Relaxed structures from a DFT study of B on Ga's site next to Cu on Ga's site in GaAs (F-43m)

They can include metastable forms, forms that only their symmetry keeps from distorting, and reference structures, such as a clean host or a free molecule. Many lattices were held, and may come from another functional. Learned potentials proposed many of the starting structures, and made any amorphous part.

A supercell with the defect (32 As, 1 B, 1 Cu and 30 Ga atoms, charge -1, net moment 1 μB), relaxed in r2SCAN:
64
Lattice="0 0 -11.3358 11.3362 0 0 0 -11.3362 0" pbc="T T T"
Ga 5.693 -11.284 -11.31
Ga 2.835 -8.494 -11.317
Ga 8.451 -8.539 -11.311
Ga 5.68 -5.657 -11.326
Ga 11.322 -5.672 -11.324
Ga 8.533 -2.792 -11.307
As 7.153 -9.992 -9.852
As 1.445 -9.937 -9.891
As 4.278 -7.114 -9.88
As 9.905 -7.101 -9.911
As 1.419 -4.252 -9.916
As 7.09 -4.197 -9.88
As 4.264 -1.402 -9.917
As 9.873 -1.328 -9.854
Ga 11.308 -2.797 -8.552
Ga 5.71 -8.6 -8.485
Ga 11.308 -8.547 -8.491
Ga 2.835 -5.679 -8.516
Ga 8.502 -5.656 -8.494
Ga 5.691 -2.726 -8.425
Ga 2.893 -0.007 -8.434
Cu 8.437 -0.049 -8.437
As 9.874 -9.996 -7.118
As 1.434 -7.12 -7.074
As 7.081 -7.096 -7.091
As 4.26 -4.242 -7.089
As 9.885 -4.191 -7.087
As 1.402 -1.414 -7.087
As 4.427 -10.082 -6.909
As 6.955 -1.166 -6.927
Ga 11.32 -11.313 -5.674
Ga 2.889 -8.561 -5.662
Ga 8.448 -8.596 -5.711
Ga 5.672 -5.668 -5.673
Ga 11.316 -5.655 -5.687
Ga 2.882 -2.773 -5.69
Ga 8.41 -2.742 -5.686
B 5.67 -0.035 -5.638
As 6.921 -10.075 -4.394
As 4.391 -1.263 -4.393
As 9.885 -7.115 -4.275
As 1.442 -4.226 -4.269
As 7.088 -4.249 -4.251
As 9.917 -1.417 -4.253
As 1.415 -9.91 -4.242
As 4.247 -7.078 -4.248
Ga 2.888 -11.317 -2.883
Ga 5.65 -8.55 -2.877
Ga 5.678 -2.777 -2.88
Ga 8.457 -0.003 -2.877
Ga 11.316 -8.497 -2.835
Ga 2.826 -5.655 -2.831
Ga 8.486 -5.68 -2.838
Ga 0.004 -2.833 -2.843
As 1.455 -1.412 -1.454
As 4.245 -9.914 -1.405
As 9.892 -9.921 -1.43
As 1.411 -7.084 -1.408
As 7.08 -7.114 -1.434
As 9.918 -4.25 -1.416
As 4.265 -4.221 -1.436
As 7.085 -1.406 -1.401
Ga 2.839 -2.826 0
Ga 11.33 -0.035 -0.001

A supercell with the defect (32 As, 1 B, 1 Cu and 30 Ga atoms, charge -1, net moment 1 μB), relaxed in HSE06:
64
Lattice="0 0 -11.3358 11.3362 0 0 0 -11.3362 0" pbc="T T T"
Ga 5.691 -11.286 -11.313
Ga 2.836 -8.493 -11.319
Ga 8.448 -8.539 -11.315
Ga 5.68 -5.656 -11.325
Ga 11.327 -5.674 -11.328
Ga 2.839 -2.828 -11.334
Ga 8.536 -2.789 -11.305
As 7.145 -9.988 -9.861
As 1.448 -9.937 -9.893
As 4.276 -7.112 -9.879
As 9.904 -7.1 -9.918
As 1.419 -4.254 -9.917
As 7.089 -4.193 -9.879
As 4.262 -1.402 -9.918
As 9.888 -1.328 -9.862
Ga 11.31 -2.799 -8.551
Ga 5.708 -8.602 -8.486
Ga 11.308 -8.547 -8.5
Ga 2.836 -5.678 -8.513
Ga 8.503 -5.656 -8.496
Ga 5.694 -2.72 -8.42
Cu 8.436 -0.059 -8.43
Ga 2.896 -0.005 -8.431
As 9.887 -9.993 -7.104
As 1.431 -7.121 -7.076
As 7.08 -7.095 -7.095
As 4.262 -4.241 -7.088
As 9.882 -4.189 -7.087
As 1.405 -1.416 -7.088
As 4.431 -10.087 -6.903
As 6.941 -1.161 -6.903
Ga 11.329 -11.322 -5.666
Ga 2.889 -8.561 -5.665
Ga 8.44 -8.598 -5.709
Ga 5.673 -5.669 -5.673
Ga 11.315 -5.656 -5.687
Ga 2.885 -2.772 -5.687
Ga 8.408 -2.742 -5.679
B 5.661 -0.03 -5.628
As 6.91 -10.079 -4.397
As 4.392 -1.258 -4.395
As 4.247 -7.078 -4.252
As 9.883 -7.117 -4.278
As 1.441 -4.226 -4.27
As 1.417 -9.911 -4.243
As 7.087 -4.25 -4.25
As 9.917 -1.418 -4.25
Ga 2.888 -11.319 -2.883
Ga 5.65 -8.55 -2.878
Ga 5.677 -2.777 -2.88
Ga 8.453 -0.002 -2.879
Ga 11.316 -8.499 -2.836
Ga 2.829 -5.656 -2.835
Ga 8.489 -5.679 -2.838
Ga 0.005 -2.834 -2.839
As 1.457 -1.413 -1.456
As 4.243 -9.914 -1.408
As 9.89 -9.921 -1.433
As 1.414 -7.084 -1.415
As 7.078 -7.111 -1.437
As 9.918 -4.25 -1.414
As 4.263 -4.221 -1.438
As 7.085 -1.407 -1.402
Ga 0.002 -0.031 -0.006

A supercell with the defect (32 As, 1 B, 1 Cu and 30 Ga atoms, charge -1, net moment 1 μB), relaxed in PBEsol:
64
Lattice="0 0 -11.3358 11.3362 0 0 0 -11.3362 0" pbc="T T T"
Ga 5.701 -11.287 -11.304
Ga 2.838 -8.497 -11.316
Ga 8.452 -8.543 -11.309
Ga 5.68 -5.661 -11.326
Ga 11.325 -5.672 -11.328
Ga 8.536 -2.792 -11.305
Ga 11.327 -0.039 -11.333
As 1.446 -9.938 -9.888
As 4.281 -7.118 -9.874
As 9.907 -7.101 -9.914
As 1.418 -4.251 -9.915
As 7.087 -4.195 -9.879
As 4.264 -1.403 -9.916
As 7.171 -10.004 -9.837
As 9.855 -1.313 -9.842
Ga 11.301 -2.792 -8.558
Ga 5.714 -8.609 -8.483
Ga 11.31 -8.544 -8.488
Ga 2.835 -5.679 -8.516
Ga 8.501 -5.659 -8.498
Ga 5.692 -2.726 -8.418
Ga 2.896 -0.006 -8.43
Cu 8.436 -0.048 -8.424
As 9.869 -9.994 -7.129
As 1.438 -7.116 -7.072
As 7.081 -7.095 -7.092
As 4.259 -4.242 -7.089
As 9.881 -4.187 -7.091
As 1.396 -1.411 -7.089
As 4.44 -10.093 -6.899
As 6.954 -1.154 -6.934
Ga 11.317 -11.303 -5.678
Ga 2.893 -8.563 -5.665
Ga 8.452 -8.597 -5.714
Ga 5.67 -5.669 -5.672
Ga 11.312 -5.652 -5.689
Ga 2.88 -2.769 -5.691
Ga 8.401 -2.74 -5.695
B 5.673 -0.041 -5.635
As 6.915 -10.078 -4.405
As 4.394 -1.258 -4.398
As 9.884 -7.113 -4.275
As 1.441 -4.222 -4.271
As 7.089 -4.249 -4.251
As 9.912 -1.414 -4.263
As 1.417 -9.908 -4.242
As 4.249 -7.079 -4.247
Ga 2.891 -11.315 -2.883
Ga 5.652 -8.555 -2.879
Ga 5.673 -2.779 -2.882
Ga 8.454 -0.001 -2.882
Ga 11.316 -8.496 -2.836
Ga 2.824 -5.656 -2.834
Ga 8.485 -5.68 -2.837
Ga -0.001 -2.829 -2.847
As 1.454 -1.411 -1.456
As 4.252 -9.917 -1.4
As 9.892 -9.922 -1.431
As 1.415 -7.085 -1.407
As 7.082 -7.119 -1.432
As 4.264 -4.222 -1.436
As 9.919 -4.248 -1.415
As 7.087 -1.408 -1.4
Ga 2.836 -2.828 -0.001

A supercell with the defect (32 As, 1 B, 1 Cu and 30 Ga atoms, charge -1, net moment 1 μB), relaxed in RPBE:
64
Lattice="0 0 -11.3358 11.3362 0 0 0 -11.3362 0" pbc="T T T"
Ga 5.698 -11.283 -11.307
Ga 2.836 -8.494 -11.316
Ga 8.45 -8.542 -11.311
Ga 5.68 -5.658 -11.325
Ga 11.323 -5.673 -11.326
Ga 8.537 -2.792 -11.307
As 1.449 -9.94 -9.888
As 4.283 -7.118 -9.874
As 9.906 -7.102 -9.914
As 1.419 -4.253 -9.916
As 7.087 -4.191 -9.879
As 4.265 -1.402 -9.917
As 9.866 -1.317 -9.851
As 7.17 -10.004 -9.841
Ga 11.305 -2.795 -8.559
Ga 5.711 -8.611 -8.485
Ga 11.31 -8.545 -8.491
Ga 2.836 -5.68 -8.515
Ga 8.5 -5.658 -8.498
Ga 5.695 -2.722 -8.416
Cu 8.436 -0.063 -8.421
Ga 2.898 -0.005 -8.427
As 9.873 -9.995 -7.124
As 1.435 -7.119 -7.072
As 7.078 -7.096 -7.093
As 4.26 -4.242 -7.091
As 9.88 -4.185 -7.091
As 1.396 -1.413 -7.088
As 4.441 -10.095 -6.896
As 6.943 -1.153 -6.918
Ga 11.32 -11.307 -5.673
Ga 2.893 -8.564 -5.669
Ga 8.448 -8.599 -5.712
Ga 5.67 -5.668 -5.673
Ga 11.311 -5.652 -5.691
Ga 2.882 -2.769 -5.69
Ga 8.401 -2.739 -5.693
B 5.666 -0.036 -5.629
As 6.91 -10.08 -4.405
As 4.394 -1.256 -4.399
As 9.882 -7.115 -4.279
As 1.441 -4.224 -4.273
As 7.089 -4.25 -4.251
As 9.915 -1.417 -4.256
As 1.418 -9.907 -4.241
As 4.246 -7.076 -4.248
Ga 2.893 -11.316 -2.883
Ga 8.452 -11.334 -2.882
Ga 5.653 -8.552 -2.882
Ga 5.672 -2.776 -2.884
Ga 11.315 -8.494 -2.837
Ga 2.823 -5.655 -2.833
Ga 8.487 -5.681 -2.837
Ga 0.002 -2.832 -2.844
As 1.458 -1.412 -1.457
As 4.25 -9.913 -1.402
As 9.892 -9.922 -1.432
As 1.412 -7.084 -1.408
As 7.08 -7.117 -1.433
As 4.266 -4.221 -1.437
As 9.919 -4.25 -1.416
As 7.085 -1.408 -1.401
Ga 2.839 -2.828 0.001
Ga 11.334 -0.036 -0.004
